crystal  case  functional  remark  result
amorphous In-Ga-Zn oxide (In:Ga:Zn = 3:1:2)  O atom (bonded to 3 In and 1 Zn; 3.42 Å from the defect) at an O vacancy (charge +2; the missing O was bonded to 1 In, 2 Ga and 1 Zn; nearest metals Zn at 2.2 Å, Ga at 2.3 Å, Ga at 2.4 Å, In at 2.5 Å and Zn at 3.4 Å)  LAK on r²SCAN geometries  such values missed their lab check; a learned potential made the glass  C_Q(¹⁷O) -2.57 MHz
amorphous In-Ga mixed oxide with a molar In-to-Ga ratio of 1:2  O atom (bonded to 1 In and 2 Ga; 2.38 Å from the defect) at interstitial H (charge -1; as H on metal; nearest metals Ga at 1.5 Å, Ga at 2.8 Å, Ga at 3.0 Å, Ga at 3.3 Å and In at 3.4 Å)  DFT (r2SCAN)  such values missed their lab check; a learned potential made the glass; usually not the lowest form at this charge  C_Q(¹⁷O) 5.37 MHz; EFG tensor asymmetry 0.72